monoclinic Ga₃InCs₄Se₈ [No. 9] was studied in r2SCAN meta-GGA, where its ΔH_f equals -1.2 eV atom⁻¹.

orthorhombic InZn₂SbN₄ [No. 31] was studied in r2SCAN+rVV10, where its ΔH_f equals -0.1 eV atom⁻¹.